Calculated properties

| Formula | Case | Functional | Remark | Result |
|---|---|---|---|---|
| thermal ALD of Al3Ti on Al-terminated Al3Ti(110) from Ti(CH3)Cl3, then Al(C2H5)3 | doses: 10 Pa for 2 s then 100 Pa for 10 s, with 5 s purges | a mean-field microkinetic model on r2SCAN+rVV10//rev-vdW-DF2 (worse than guessing on published processes) | this model missed its lab check; growth from the precursor alone may be false; the model has no sink for the precursor's carbon, so any that stays limits growth; saturation is unsure, as dense layers rebuild the surface; no growth of Al3Ti, with solid TiC favoured; that may be false, as this functional puts deposition too far uphill; not yet steady; the outcome rests on a by-product's vapour pressure, which is very unsure | net number of Al atoms deposited per unit area per cycle at 200 °C 0.030 atoms/nm²; net number of Ti atoms deposited per unit area per cycle at 200 °C 0.078 atoms/nm² |
| thermal ALD of CuAl2 on Al/Cu-terminated θ-CuAl2(101) from Cu(hfac)(vtms), then Al(CH3)2Cl, then H2 | doses: 10 Pa for 2 s then 100 Pa for 10 s then 100 Pa for 10 s, with 5 s purges, hfac: hexafluoroacetylacetonate, vtms: vinyltrimethylsilane, SiC5H12 | a mean-field microkinetic model on r2SCAN+rVV10//rev-vdW-DF2 (worse than guessing on published processes) | this model missed its lab check; the precursor already loosens a ligand as it lands; the model has no sink for the precursor's carbon, so any that stays limits growth; some by-products' volatility is assumed; saturation is unsure, as dense layers rebuild the surface; no growth of CuAl2, with solid Al2O3 favoured; that may be false, as this functional puts deposition too far uphill; the co-reactant alone keeps depositing its own metal | net number of Al atoms deposited per unit area per cycle at 300 °C 0.69 atoms/nm²; net number of Cu atoms deposited per unit area per cycle at 300 °C 0.12 atoms/nm² |